The Y–Y complex (Y_Zr–Y_Zr) in m-ZrO₂ (charge -1, spin 1/2, about C1 symmetry, nucleus: Zr with 7 O at 2.06 to 2.24 Å, 2.12 Å from the atom with the most spin) was studied in HSE06 (remark: this charge is never the stable one), where its quadrupole coupling eQVzz/h of ⁹¹Zr equals -13.7 MHz, its field-gradient asymmetry η equals 0.80, its net spin on the atom (in its Voronoi cell) equals -0.017 electrons, its net s spin on the atom (in its PAW sphere) equals -0.003 electrons, its net p spin on the atom (in its PAW sphere) equals -0.001 electrons and its net d spin on the atom (in its PAW sphere) equals -0.014 electrons. The Al–W complex (Al_Zr–W_Hf) in ordered Hf₀.₅Zr₀.₅O₂ in #7 (polar orthorhombic phase, Hf and Zr in alternate (001) planes, charge -1, spin 1, about C1 symmetry, nucleus: Zr with 7 O at 2.04 to 2.28 Å, 3.46 Å from the atom with the most spin) was studied in HSE06 (remark: not checked against measurements), where its quadrupole coupling eQVzz/h of ⁹¹Zr equals 21.8 MHz and its field-gradient asymmetry η equals 0.67.